First-principles data

Calculations on PdS2 (Pbca) with PBE+D3(BJ) yield a longest center-to-vertex distance in the S coordination polyhedron of 2.346 angstrom.

Calculations on NbIr2BiS8 (Pmn21) with r2SCAN+D3(BJ) yield a longest center-to-vertex distance in the S coordination polyhedron of 2.637 angstrom.

With DFT-PBE, we obtain for Ga4In4Se6TeS (Amm2) (-1% uniaxial deformation along [010]) a longest center-to-vertex distance in the S coordination polyhedron of 2.335 angstrom and a mean transverse normal strain of 0.259 %.

With DFT-PBE, we obtain for ZrCuLiS3 (Cmcm) a longest center-to-vertex distance in the S coordination polyhedron of 2.321 angstrom.